Calculated properties

In4Ga3AlN8 in P-4 was studied in HSE06@PBE, where its calculated largest gap near EF equals 1.458 eV and its calculated ε(lowest unoccupied) − ε(highest occupied) equals 1.458 eV.